With r²SCAN, we obtain for Ta2Pt3Se8 (Pbam) a Pt 5d orbital occupancy per atom of 8.6, a centre of gravity of the occupied Pt 5d states with respect to the top of the valence band of -3.17 eV, a Ta 5d orbital occupancy per atom of 3.8, a Se 4p orbital occupancy per atom of 4.3 and a centre of gravity of the occupied Se 4p states with respect to the top of the valence band of -3.06 eV.
With r²SCAN, we obtain for Sr6ZnGa (I4/mmm) a Zn 3d orbital occupancy per atom of 10, a Zn 3d-band center vs. E_F (occupied states) of -7.26 eV, a Ga 4s orbital occupancy per atom of 1.7, a Ga 4s-band center vs. E_F (occupied states) of -5.64 eV, a Ga 4p orbital occupancy per atom of 3.5 and a Ga 4p-band center vs. E_F (occupied states) of -0.99 eV.
Calculations on NiFeIrO6 (P-31c) with r2SCAN+U yield a Ni 3d orbital occupancy per atom of 8.1, a Ni 3d-band center vs. E_F (occupied states) of -3.18 eV, a Fe 3d orbital occupancy per atom of 5.6, a Fe 3d-band center vs. E_F (occupied states) of -5.94 eV, an Ir 5d orbital occupancy per atom of 6.0 and an Ir 5d-band center vs. E_F (occupied states) of -5.49 eV.
With r²SCAN, we obtain for Sr2PtGa4Sn2 (I4/mmm) a Sn 5s orbital occupancy per atom of 1.4, a Sn 5s-band center vs. E_F (occupied states) of -7.59 eV, a Sn 5p orbital occupancy per atom of 2.8 and a Sn 5p-band center vs. E_F (occupied states) of -3.31 eV.